Simulation summary

With HSE06 on r²SCAN geometries, we obtain for an O atom (bonded to 1 In and 2 Ga at 1.85 to 2.24 Å) in amorphous InGaZnO4 (cooled at 270 K/ps) (defect-free, quenched sample 8) (remark: such values missed their lab check; a learned potential made the glass) a ¹⁷O C_Q of 5.42 MHz.